Calculated properties

| formula | case | method | remark | vacuum level difference between the polar faces (positive minus negative) [eV] |
|---|---|---|---|---|
| a free-standing (111) film of 5 cation layers cut from polar orthorhombic (Pca21) Hf0.5Zr0.5O2 | polar axis c, Hf and Zr in alternate planes, with 3 H2O taken up on each face and 1 × (H⁺ taken off on the positive face and H⁺ added on the negative face) per 45 Å² cell | PBEsol on r²SCAN+rVV10 geometries | not checked against measurements; sensitive to the arrangement of H | 0.89 |
| freestanding (001)-oriented HfO$_{2}$ thin film 6 cation layers thick, cut from the ferroelectric orthorhombic Pca2_1 phase | polar axis c, with 2 HF taken up on each face per 26 Å² cell, faces named by its polarization as cut | HSE06 on r²SCAN+rVV10 geometries | not checked against measurements; the film left that phase as it relaxed, and what it became depends on the search; sensitive to the arrangement of H | 0.36 |
| a free-standing (001) film of 6 cation layers cut from polar orthorhombic (Pca21) ZrO2 | polar axis c, with 1 HF taken up on each face per 27 Å² cell, faces named by its polarization as cut | r²SCAN on r²SCAN+rVV10 geometries | not checked against measurements; the film left that phase as it relaxed, and what it became depends on the search; sensitive to the arrangement of H | -0.20 |